According to rVV10, Mo₂SSeTe₂ in No. 8 has a calculated energy gap of 0.64 eV. At the HSE level, InP in P4<sub>2</sub>/mnm, tetragonal shows a calculated energy gap of 1.51 eV. When InP (phase not stated) is measured, the band gap is 1.35 eV (direct, approximate). According to HSE, VRbCl<sub>6</sub>(010) surface in C2/m, monoclinic (thickness t = 13.8 Å) has a calculated energy gap of 1.99 eV. At the revTPSS level, NaO<sub>4</sub>I(001) surface in C2/c, monoclinic (thickness t = 8.8 Å) shows a calculated energy gap of 2.63 eV. According to LAK, BiSnSbTe<sub>4</sub> in P2/m, monoclinic has a calculated energy gap of 0.50 eV. At the HSE level, ZrMg(100) surface in P4/nmm, tetragonal (thickness t = 9.2 Å) shows a calculated energy gap of 0.00 eV. According to HSE, AlTi<sub>2</sub>N MAX phase(10-10) surface (thickness t = 7.7 Å) has a calculated energy gap of 0.00 eV. Experimentally, bulk AlTi2N (MAX phase, P63/mmc) has a band gap of 0 eV (a metal, no gap). At the r²SCAN level, CoFe<sub>3</sub>Mn<sub>3</sub> in R3m, rhombohedral (remark: not the ground state) shows a calculated energy gap of 0.00 eV. According to HISS, Al<sub>3</sub>InBAs<sub>5</sub>(11-20) surface in R3m, rhombohedral (thickness t = 7.9 Å) has a calculated energy gap of 1.84 eV. At the mBEEF level, Cu2Ge3O8 in C2/m (remark: not the ground state) shows a calculated energy gap of 0.96 eV. According to HSE, Sc<sub>3</sub>GeTe<sub>2</sub> in Fddd, orthorhombic has a calculated energy gap of 0.00 eV. According to r²SCAN, Sn<sub>2</sub>BO<sub>3</sub>Br in P321, trigonal has a calculated energy gap of 2.81 eV. At the PBEsol+D3(BJ) level, Cs<sub>5</sub>HF<sub>4</sub>(110) surface in I4/m, tetragonal (thickness t = 13.4 Å) (remark: doubtful) shows a calculated energy gap of 3.44 eV. At the HISS level, SnGe<sub>4</sub>S<sub>2</sub>Se<sub>3</sub>(11-20) surface in R3m, rhombohedral (thickness t = 3.9 Å) shows a calculated energy gap of 1.83 eV. According to r²SCAN, Ni<sub>2</sub>IrSb<sub>6</sub>(11-20) surface in P-31m, trigonal (thickness t = 6.6 Å) has a calculated energy gap of 0.00 eV. According to r2SCAN+D3(BJ), AgKCsSb(110) surface in Ama2, orthorhombic (thickness t = 10.2 Å) has a calculated energy gap of 0.78 eV. According to HSE, Sn<sub>2</sub>Pd<sub>3</sub>Ag<sub>3</sub> in Pmm2, orthorhombic has a calculated energy gap of 0.00 eV. At the GGA-PBEsol level, Au<sub>2</sub>BaSi in I4<sub>1</sub>/amd, tetragonal shows a calculated energy gap of 0.00 eV. According to HSE, ordered Cu<sub>2</sub>Si<sub>0.5</sub>Ge<sub>0.5</sub> in Imma, orthorhombic has a calculated energy gap of 0.00 eV. According to HSE, AgPdSc(100) surface in I4mm, tetragonal (thickness t = 8.5 Å) has a calculated energy gap of 0.00 eV. According to HSE, an ultrathin sheet of ordered PtSe<sub>1.5</sub>Te<sub>0.5</sub> in C2/m, monoclinic (1 layer thick) has a calculated energy gap of 1.41 eV. According to HSE, HfCdO<sub>3</sub> in Pnma, orthorhombic has a calculated energy gap of 4.02 eV. According to HISS, the (010) surface of CdZn3Se2Te2 in Cm (4.2 Å film) has a calculated energy gap of 3.74 eV. At the HSE12 level, Cd<sub>8</sub>TeSe<sub>4</sub>S<sub>3</sub> in Cm, monoclinic shows a calculated energy gap of 1.84 eV. According to HSE, PtSbSe(010) surface in Pmn2<sub>1</sub>, orthorhombic (thickness t = 15.5 Å) has a calculated energy gap of 0.00 eV. At the HSE level, Co<sub>2</sub>Fe<sub>3</sub>(001) surface in I4/mmm, tetragonal (thickness t = 14.1 Å) shows a calculated energy gap of 0.00 eV. At the GGA-PBEsol level, the (010) surface of K2Ni3S4 in Fddd (5.0 Å film) shows a calculated energy gap of 0.00 eV. According to LAK, ordered Mo<sub>0.5</sub>W<sub>0.5</sub>B<sub>2</sub> in Cm, monoclinic has a calculated energy gap of 0.00 eV. According to HSE12s, the (10-11) surface of MgNi2In4 in R-3m (11.1 Å film) has a calculated energy gap of 0.00 eV. At the HSEsol level, AlTi<sub>2</sub>(001) surface in Pnma, orthorhombic (thickness t = 12.6 Å) shows a calculated energy gap of 0.00 eV. At the GGA-PBEsol level, Ba2CuZn in P63/mmc shows a calculated energy gap of 0.00 eV. According to HSE12s, Ti4C2SnPb in P2/m has a calculated energy gap of 0.00 eV.